## B solute atom at the [11̄0]-axis Σ11 symmetric tilt CSL boundary on the (113) plane of fcc Cu, 0.85 nm² per solute atom
RPBE results
remark: the same calculation in r2SCAN missed its lab check
energy change on moving the solute from an interstitial site in bulk Cu to the most stable segregation site: -0.97 eV